First-principles data

| crystal | symmetry | case | functional | result |
|---|---|---|---|---|
| ZrTiS4Br3Cl | P1 | - | SevenNet-l3i5+D3(BJ) (machine-learned potential) | bulk elastic modulus 25 GPa |
| ordered BaS0.5Te0.5 | R3m | - | DFT-PBEsol | volume per atom 37 Å³/atom |
| Ga3Ir2Ti3 | P-62m | constrained to the Ti3Co2Ga3 lattice | DFT-r2SCAN | near-Fermi-level density of states (DOS, window half-width ≈ 0.2 eV) 0.301 states/eV per atom |
| AlAg8 | I4/mmm | -3% biaxial strain parallel to (110) | SevenNet-l3i5 (machine-learned potential) | E(ε) − E(0) 8.079 meV per atom; average in-plane stress (σxx + σyy)/2 (tensile > 0) -2.686 GPa |